Computed values

Crystal & System & Method & Remark & Isotropic ¹⁷O HFCC [MHz] & Anisotropic ¹⁷O hyperfine coupling constant b (A∥ = a + 2b) [MHz] & ¹⁷O quadrupole coupling constant [MHz] & net unpaired spin inside the atomic Voronoi polyhedron [electrons] \\
\hline
A-lanthanum oxide & pair made of a Ge dopant on a La site and a Ge dopant on a La site, charge -1, spin 1/2, about C1 symmetry, nucleus: O with 4 La at 2.30 to 2.56 Å, part of the defect, 3.38 Å from the atom with the most spin & DD-PBE0 on HSE06 geometries & this charge is never the stable one & -0.29 & -0.22 & -1.10 & 0.000 \\